| crystal | symmetry | functional | remark | result |
|---|---|---|---|---|
| orthorhombic CaPrNi2O6 | Pmn2_1, No. 31 | r2SCAN | 4f moments left out | maximum atomic magnetic moment μ_max 0.60 μB; magnetisation μ0M 0.11 T; abs((N_↑ − N_↓)/(N_↑ + N_↓)) at EF 100 %; ferromagnetic stabilization energy relative to the lowest competing magnetic order 28 meV per magnetic atom |
| tetragonal Fe13Rh3 | P4/mmm, No. 123 | r2SCAN | - | maximum atomic magnetic moment μ_max 3.04 μB; magnetisation μ0M 2.30 T; abs((N_↑ − N_↓)/(N_↑ + N_↓)) at EF 49 %; ferromagnetic stabilization energy relative to the lowest competing magnetic order 142 meV per magnetic atom |
| hexagonal Fe3SnGe2 | P6/mmm, No. 191 | r2SCAN | - | maximum atomic magnetic moment μ_max 2.42 μB; magnetisation μ0M 0.00 T; abs((N_↑ − N_↓)/(N_↑ + N_↓)) at EF 0.00 %; ferromagnetic stabilization energy relative to the lowest competing magnetic order -14 meV per magnetic atom |
| tetragonal LaCoAs2 | P4/nmm, No. 129 | r2SCAN | - | maximum atomic magnetic moment μ_max 1.11 μB; magnetisation μ0M 0.00 T; abs((N_↑ − N_↓)/(N_↑ + N_↓)) at EF 0.00 %; ferromagnetic stabilization energy relative to the lowest competing magnetic order -11 meV per magnetic atom |
| orthorhombic MnTi2O5 | Cmcm, No. 63 | r²SCAN+U | - | maximum atomic magnetic moment μ_max 4.07 μB; magnetisation μ0M 0.00 T; ferromagnetic stabilization energy relative to the lowest competing magnetic order -12.4 meV per magnetic atom |
| orthorhombic Cr3BO6 | Pnma, No. 62 | HSE06 | the magnetic order is undecided | maximum atomic magnetic moment μ_max 2.36 μB; magnetisation μ0M 0.00 T; ferromagnetic stabilization energy relative to the lowest competing magnetic order -24 meV per magnetic atom |
| rhombohedral NiRh4Si2 | R-3m, No. 166 | r2SCAN | - | maximum atomic magnetic moment μ_max 0.91 μB; magnetisation μ0M 0.18 T; abs((N_↑ − N_↓)/(N_↑ + N_↓)) at EF 12 %; ferromagnetic stabilization energy relative to the lowest competing magnetic order 26 meV per magnetic atom |
| tetragonal Cu3SiO4 | I-42m, No. 121 | r²SCAN+U | - | maximum atomic magnetic moment μ_max 0.55 μB; magnetisation μ0M 0.00 T; ferromagnetic stabilization energy relative to the lowest competing magnetic order -3.8 meV per magnetic atom |